Computed values

At the r2SCAN molecular dynamics level, one impact of a neutral 35 eV Ar atom on rearranged form of amorphous Si3N4 with F and NH (incident along the normal, aimed at a point 0.1 Å from the highest Si atom, on a line that passes 0.69 Å from F 0.6 Å above the top and 0.10 Å from Si 0.8 Å below the top, slab at 0 K) (remark: not checked against measurements; one trajectory, not a mean; a learned potential made the glass) shows a θf (scattered Ar, from normal) of 54 deg and a change in flight direction of the Ar projectile on reflection of 126 deg.
According to r2SCAN molecular dynamics, one impact of a neutral 15 eV Ar atom on pristine (100) facet of MgO (normal-incidence trajectory aimed 0.1 Å off the highest atom (O), 0.09 Å from O at the top and 0.10 Å from Mg at depth 2.1 Å below the top, slab at 0 K) (remark: not checked against measurements; one trajectory, not a mean) has a θf (scattered Ar, from normal) of 12 deg and a change in flight direction of the Ar projectile on reflection of 168 deg.
According to r2SCAN molecular dynamics, one impact of a neutral 35 eV Ar atom on a-SiO2 with an areal Si-CH3 density of 4.1 per nm² (incident along the normal, on a line that passes 0.98 Å from H 1.2 Å above the top and 1.54 Å from H 1.4 Å above the top, slab at 0 K) (remark: not checked against measurements; one trajectory, not a mean; a learned potential made the glass) has a θf (scattered Ar, from normal) of 25 deg and a change in flight direction of the Ar projectile on reflection of 155 deg.